First-principles data

YAsS₃ (No. 40) by r2SCAN+rVV10 → Y-site Vzz -5.37 ×10²¹ V/m², EFG asymmetry parameter η at the Y site 0.70, As-site Vzz -15.3 ×10²¹ V/m², EFG asymmetry parameter η at the As site 0.03, magnitude of e²qQ/h at the As site 115 MHz, As NQR frequency ν_NQR (highest line) 57.6 MHz
copper scandium tin sulfide (CuScSnS₃) (No. 36) by r2SCAN+SOC → spin-orbit-induced spin splitting in the valence band 0.00 meV, valence-band spin-splitting constant 0.07 eV Å, SOC-induced conduction-band spin splitting 0.00 meV
NiFe5O8 (C2/m) by r2SCAN+U → site-resolved magnetic moment (Ni) 1.66 μB
NaCu2SnF8 (Cmmm) by r2SCAN+U → spontaneous magnetization 0.073 T, spin polarisation at the Fermi level -100 %
Pb₂MoP₃O₁₁ (No. 14) by r2SCAN+U → Bader partial charge averaged over Pb sites 1.56 e, Bader partial charge averaged over Mo sites 2.10 e, Bader partial charge averaged over P sites 3.87 e, Bader partial charge averaged over O sites -1.53 e
Y-Pd-Sn compound Y₃PdSn₃ (No. 12) by r²SCAN → Pd-site Vzz 4.87 ×10²¹ V/m², EFG asymmetry parameter η at the Pd site 0.20, magnitude of e²qQ/h at the Pd site 77.7 MHz, Pd NQR frequency ν_NQR (highest line) 23.1 MHz
Y₂O₄ (No. 12) by r²SCAN → C44 82.3 GPa, C55 89.1 GPa, C66 77.9 GPa, C15 -55.6 GPa, C25 20.2 GPa, C35 12.0 GPa
Zr2NbGe (P4/mmm) by r²SCAN → E_form -0.4 eV atom⁻¹
Sc-Rh-Ga compound Sc₅Rh₄Ga (No. 123) by r²SCAN (remark: metallic, and in good metals electrons carry most of the heat) → Pugh's ratio B/G 2.30, longitudinal acoustic velocity 5.49 km s⁻¹, transverse speed of sound 2.88 km s⁻¹, mean sound velocity vm 3.22 km s⁻¹, Debye temperature θD 373 K, κL,min 0.95 W/m-K
cerium zinc nitride (CeZnN₂) (No. 166) by r²SCAN → N 2p PDOS per atom integrated over occupied states 4.1, band center ε_2p − E_VBM of occupied N states -1.67 eV
RbMgPuSe3 (Cmcm) by r2SCAN+rVV10 shifted to the HSE06 gap → long-wavelength limit of the optical refractive index n∞ 2.11, optical permittivity ε_opt 4.46, refractive index n (λ = 589 nm) 2.19, long-wavelength birefringence 0.160, birefringence value (Δn) at λ = 589 nm 0.199, direct absorption edge (α = 1 μm⁻¹) 2.89 eV
cesium rubidium iridium oxide (Cs₂RbIrO₄) (No. 119) by HSE06 → calculated smallest direct gap 1.79 eV
sodium americium niobium oxide (NaAmNb₄O₁₂) (No. 139) by r2SCAN shifted to the HSE06 gap → calculated offset of the absorption onset above the band gap 0.30 eV, direct absorption edge (α = 10 μm⁻¹) 4.91 eV, direct-transition absorption coefficient α(589 nm) 0.00 per μm, theoretical maximum power conversion efficiency of a 0.5 μm thick solar cell from direct absorption 9.6 %
Bi3TeS2 (P-3m1) by r2SCAN+rVV10 → real part of the dielectric function at 633 nm 22, imaginary relative permittivity (2nk) at 633 nm 16
iron zinc germanide (Fe₄ZnGe) (No. 12) by r²SCAN → Zn-site Vzz 4.45 ×10²¹ V/m², EFG asymmetry parameter η at the Zn site 0.04, magnitude of e²qQ/h at the Zn site 13.1 MHz, Zn NQR frequency ν_NQR (highest line) 3.94 MHz, Ge-site Vzz 6.22 ×10²¹ V/m², EFG asymmetry parameter η at the Ge site 0.03
Zr-Pt-Sn compound Zr₆PtSn (No. 200) by r²SCAN → Im ε_inter at ħω = 0.5 eV 76, Im ε_inter at ħω = 0.75 eV 60, Im ε_inter at ħω = 1 eV 51, Im ε_inter at ħω = 1.25 eV 45, Im ε_inter at ħω = 1.5 eV 49, Im ε_inter at ħω = 2 eV 25
potassium barium cerium fluoride (K₂BaCeF₈) (No. 119) by r²SCAN → K 3p PDOS per atom integrated over occupied states 6.0, band center ε_3p − E_VBM of occupied K states -9.00 eV, Ba 5p PDOS per atom integrated over occupied states 5.9, band center ε_5p − E_VBM of occupied Ba states -8.22 eV, Ce 5d PDOS per atom integrated over occupied states 1.1, band center ε_5d − E_VBM of occupied Ce states -2.02 eV
Ag₂PF₆ (No. 15) by r²SCAN → unscreened Drude plasma frequency ħω_p 1.91 eV, smallest eigenvalue of the unscreened plasma frequency tensor 0.06 eV, lowest plasmon frequency 2.32 eV, width of the transparency window above the plasmon 3.51 eV, average interband ε₂ between 800 and 2500 nm 0.00
scandium nickel silicide (Sc₃Ni₃Si) (No. 12) by r²SCAN → Si-site Vzz -0.69 ×10²¹ V/m², EFG asymmetry parameter η at the Si site 0.80
Ta-Rh-Ir compound Ta₄Rh₅Ir (No. 2) by r²SCAN → Ta 5d PDOS per atom integrated over occupied states 3.8, normalized first moment of the occupied Ta 5d projected density of states about EF -3.13 eV, Rh 4d PDOS per atom integrated over occupied states 8.2, normalized first moment of the occupied Rh 4d projected density of states about EF -3.23 eV, Ir 5d PDOS per atom integrated over occupied states 7.9, normalized first moment of the occupied Ir 5d projected density of states about EF -3.67 eV
TbSF (No. 129) by r²SCAN (remark: 4f levels left out) → calculated band gap Eg 1.7 eV
C₁₄H₁₄N₄O₄ (No. 2) by r2SCAN+rVV10 → NN H–O separation 1.04 Å, NN C–H separation 1.08 Å, NN C–O separation 1.22 Å, minimum N–N interatomic distance 1.25 Å, NN C–N separation 1.33 Å, minimum C–C interatomic distance 1.38 Å
Ta-Co compound Ta₂Co (No. 140) by r²SCAN → shear modulus 82.4 GPa, elastic modulus 222 GPa, Poisson's ratio 0.34, mass density 15.2 g/cm³, hydrostatic bulk modulus 237 GPa, universal elastic anisotropy index 0.39
lanthanum cerium titanium oxide (LaCeTi₂O₆) (No. 31) by r2SCAN+U → NN Ti–O separation 2.03 Å, NN Ce–O separation 2.37 Å, NN La–O separation 2.40 Å
lanthanum copper germanide (LaCuGe) (No. 187) by r²SCAN → CIE L* 71, CIE 1976 a* coordinate 0.00, CIELAB b* 1, C* 1
cesium potassium yttrium arsenide (Cs₂KYAs₂) (No. 72) by r2SCAN+rVV10 → C11 31.4 GPa, C12 11.8 GPa, C13 6.6 GPa, C22 33.4 GPa, C23 13.5 GPa, C33 45.4 GPa
Sr2MgIr3Sn4 (P-4m2) by r²SCAN → real part of the dielectric function at 633 nm -4.4, imaginary relative permittivity (2nk) at 633 nm 11
FeSr₂SbO₆ (No. 2) by r2SCAN+U → O 2p PDOS per atom integrated over occupied states 5.2, band center ε_2p − E_VBM of occupied O states -2.28 eV
ZrAgTlSeS₂ (No. 11) by r²SCAN → energy separation between the two highest valence bands 0.38 eV
La-Mg-Pt-Al compound LaMgPt₂Al (No. 119) by r²SCAN → D(EF) with spin-orbit interaction 0.52 per eV per atom, cohesive energy per atom with spin-orbit coupling (SOC) 4.94 eV atom⁻¹
cesium potassium osmium oxide (Cs₂K₃OsO₆) (No. 12) by r²SCAN → atomic volume 19 Å^3/atom
strontium arsenide (Sr₃As) (No. 166) by r2SCAN+rVV10 → Im ε_inter at ħω = 3 eV 3.9, Im ε_inter at ħω = 5 eV 3.4